LiCa2AlSe4 (I-4) / PET-MAD-S 1.6 (machine-learned potential) / stiffness matrix element C44: 16.59 GPa / νH: 0.369 / polycrystalline longitudinal elastic wave velocity vl: 3.937 km s⁻¹ / transverse sound velocity vt of the polycrystalline aggregate: 1.791 km s⁻¹ / Debye characteristic temperature from elastic data: 196.3 K
cubic AlFeMn₆O₂ (Fm3̄m) / PET-OMat-S (machine-learned potential) / GH: 32.35 GPa / E_Hill: 84.64 GPa / stiffness matrix element C11: 101.7 GPa / stiffness matrix element C12: 59.49 GPa / stiffness matrix element C44: 43.05 GPa / νH: 0.308
trigonal S₆Se₄TaTi₄ (P3m1), on the lattice of TaSn4S6Se4 / BEEF-vdW / calculated bandgap: 0.00 eV
monoclinic Ag₄In₃Sn₃ (P2/c) / PET-OMat-S (machine-learned potential) / volume: 24.6 A^3/atom